NiAgCu3Al2 (Cm); r2SCAN; mean atomic volume: 12.8 Å^3/atom
half-Heusler SnCoTa; PET-OMAD-S (machine-learned potential); mean atomic volume: 17.0 Å^3/atom